Calculations on La on the Zr site in ZrHfO$_4$ in Pc, No. 7 (net spin moment: 2 μB for charge +1, 1 μB for charge 0) with hybrid DFT (HSE06) (remark: the same atoms are lower as another defect; the host also self-traps holes; from an extrapolated curve; such barriers missed their lab check, and real ones can be far lower) yield a height of the crossing point above the initial-state minimum in the configuration coordinate diagram, hole capture at q = 0 of 0.07 eV and an E$_b$ (Marcus), hole capture, q = 0 of 0.09 eV. With hybrid DFT (HSE06), we obtain for the F–Si complex (F$_\text{i}$–Si$_\text{C}$) in 4H-SiC (at a hexagonal (h) C lattice site, total spin moment 1 μB in the 0 charge state and 0 μB in the -1 charge state) (remark: one charge is never the lowest (negative U); from an extrapolated curve; such barriers missed their lab check, and real ones can be far lower) a height of the crossing point above the initial-state minimum in the configuration coordinate diagram, hole capture at q = -1 of 0.28 eV.